When CO adsorbed on the bare (110) facet of Nb (coverage 0.81 per nm², intact) is calculated with RPBE, the shortest C(adsorbate)-Nb(surface) bond length is 2.04 Å.